We ran r2SCAN+rVV10 on Sn2GeF8 (C2/m, No. 12) and found that its theoretical density is 4.47 g/cc.
When Pd2PtAg5 (Pbam, No. 55) is calculated with r²SCAN, the minimum Pd–Ag interatomic distance is 2.81 Å and the minimum Pt–Ag interatomic distance is 2.82 Å.
We ran HSE06 on Na2BeSiO4 (P21/c, No. 14) and found that its computed Eg (direct) is 6.66 eV and its computed band gap with SOC is 6.53 eV.
When Zr4AgZn3 (P4/mmm, No. 123) is calculated with r²SCAN, the N(EF) is 0.98 per eV per atom.
When chlorothiazide form I (C7H6O4N3S2Cl) is calculated with HSE06, the computed Eg (direct) is 4.52 eV and the computed band gap with SOC is 4.47 eV.
When Mn3O4F2 (C2/m) is calculated with r2SCAN+U, the Bader volume averaged over Mn sites is 7.4 Å3, the Bader volume averaged over O sites is 11.9 Å3 and the Bader volume averaged over F sites is 11.2 Å3.
When ZrCoC (P-62m, No. 189) is calculated with r²SCAN, the elastic tensor component C11 is 378 GPa, the elastic tensor component C12 is 147 GPa, the elastic tensor component C13 is 165 GPa, the elastic tensor component C33 is 411 GPa and the elastic tensor component C44 is 157 GPa.
We ran r2SCAN shifted to the HSE06 gap on BaAg4Se3 (Cmcm, No. 63) and found that its refractive index na at 589 nm is 3.27, its b-axis refractive index at 589 nm is 3.39 and its index of refraction along c at a wavelength of 589 nm is 3.19.
We ran r²SCAN on Cr3SiB4 (Pmmm, No. 47) and found that its net spin moment is 0.00 μB/atom.
When K3Mn2Br2F5 (I4/mmm, No. 139) is calculated with r2SCAN+U, the effective mass of holes in the a–b plane is 9.9 m₀ and the hole mass parallel to the c-axis is 6.0 m₀.
We ran r²SCAN on La2Ag5Al5 (Pmmm, No. 47) and found that its B0 is 91 GPa.
We ran r²SCAN on MgRh2Ga3 (Cmmm, No. 65) and found that its Bader volume averaged over Mg sites is 7.3 Å3, its Bader volume averaged over Rh sites is 23.2 Å3 and its Bader volume averaged over Ga sites is 17.1 Å3.